Calculated properties

Q: What does r²SCAN give for orthorhombic Al6 Ni1 Ti3 in Amm2?
A: The calculated band gap is 0.00 eV.

Q: What does r²SCAN give for rhombohedral Bi1 Cs2 I6 In1 in R3 (remark: doubtful)?
A: The calculated band gap is 0.83 eV.

Task: estimate the HISS result for a (0 1 0)-oriented double perovskite Ca$_2$AlNbO$_6$ surface (8.1 Å slab).
Answer: calculated band gap 5.03 eV

Task: estimate the HSE result for a (1 0 0)-oriented tetragonal Ni8 Ti1 surface in I4/mmm (7.4 Å slab).
Answer: calculated band gap 0.00 eV

Task: estimate the HISS result for a (1 1 0)-oriented tetragonal Rh1 V1 surface in P4/mmm (21.0 Å slab).
Answer: calculated band gap 0.00 eV

Task: estimate the HSE result for tetragonal Ca3 Pd4 Zr1 in P4/mmm.
Answer: calculated band gap 0.00 eV

Q: What does HISS give for a (100) film of AgBS2 (about 13 Å thick (on the ordered crystal's own axes), with Te for the outermost S)?
A: The calculated band gap is 2.02 eV.

In the lab, bulk Ni2 P2 Sr1 (phase not stated) shows a band gap of 0 eV (a metal, no gap).
Q: What does r²SCAN give for a (1 0 0)-oriented tetragonal Ni2 P2 Sr1 surface in I4/mmm (11.7 Å slab)?
A: The calculated band gap is 0.00 eV.